DFT results

With PBE, we obtain for the In-Al compound InAl5 (space group P2/m, no. 10) (+2.4% axial strain along [001] at fixed cross-section) a mean distance to the nearest neighbour of 2.884 Å, a shortest distance from In to its first shell of neighbours of 2.968 Å and a longest distance from In to its first shell of neighbours of 3.123 Å. With rev-vdW-DF2, we obtain for ordered W0.5Mo0.5Te2 (space group P-6m2, no. 187) (under +1.2% shear between [1-100] and [0001]) a mean distance to the nearest neighbour of 2.733 Å, a shortest distance from Mo to its first shell of neighbours of 2.730 Å and a longest distance from Mo to its first shell of neighbours of 2.733 Å. With PBE, we obtain for the Rh-Ir-Al compound RhIrAl2 (space group P4/mmm, no. 123) (in the unit cell of RhCoAl2) a mean distance to the nearest neighbour of 2.533 Å and a mean distance from the Ir site to its 8 nearest neighbours of 2.551 Å. With rev-vdW-DF2, we obtain for SnCd2Se2Te (space group P3m1, no. 156) (in the unit cell of SnGe2Se2Te) a mean distance to the nearest neighbour of 2.918 Å and a mean distance from the Cd site to its 6 nearest neighbours of 2.921 Å. Calculations on ordered Sn0.2Si0.8C (space group R3m, no. 160) (under biaxial strain of +3.6% in the (11-20) plane, other dimensions fixed) with PBEsol yield a mean distance to the nearest neighbour of 1.954 Å, a shortest distance from Si to its first shell of neighbours of 1.903 Å and a longest distance from Si to its first shell of neighbours of 2.000 Å. Calculations on CdCuO2 (cadmium copper oxide) (space group P4mm, no. 99) (in the unit cell of CdSnO2) with PBE+D3(BJ) yield a mean distance to the nearest neighbour of 2.056 Å and a mean distance from the Cu site to its 4 nearest neighbours of 1.998 Å. With PBE, we obtain for a free-standing 2D crystal of HfS2 (hafnium sulfide) a mean distance to the nearest neighbour of 2.558 Å, a height between the outermost atoms of 2.896 Å, a lattice constant a of 3.652 Å and a mean distance from the Hf site to its 6 nearest neighbours of 2.558 Å. Calculations on TaTiN2 (space group P-6) (+1.5% biaxial strain in the (0001) plane, other dimensions held) with PBEsol yield a mean distance to the nearest neighbour of 2.070 Å, a shortest distance from Ti to its first shell of neighbours of 2.132 Å and a longest distance from Ti to its first shell of neighbours of 2.140 Å. With PBE, we obtain for a free-standing 2D crystal of CrMoO6 (chromium molybdenum oxide) a mean distance to the nearest neighbour of 1.745 Å, a height between the outermost atoms of 6.867 Å, a lattice constant a of 3.578 Å, a lattice constant b of 3.637 Å and a mean distance from the Cr site to its 5 nearest neighbours of 1.793 Å. With PBEsol, we obtain for ordered In0.5Al0.25Ga0.25As0.25Sb0.75 (space group Amm2, no. 38) (under +5.4% shear between [001] and [010]) a mean distance to the nearest neighbour of 2.629 Å, a shortest distance from In to its first shell of neighbours of 2.639 Å and a longest distance from In to its first shell of neighbours of 2.808 Å. Calculations on monoclinic CoGe (space group C2/m, no. 12) (under +4.5% shear between [010] and [100]) with PBE yield a mean distance to the nearest neighbour of 2.373 Å, a shortest distance from Co to its first shell of neighbours of 2.343 Å and a longest distance from Co to its first shell of neighbours of 2.767 Å. Calculations on zinc-blende CdSe (under +1.5% shear between [001] and [110]) with r2SCAN yield a mean distance to the nearest neighbour of 2.650 Å, a shortest distance from Cd to its first shell of neighbours of 2.650 Å and a longest distance from Cd to its first shell of neighbours of 2.655 Å.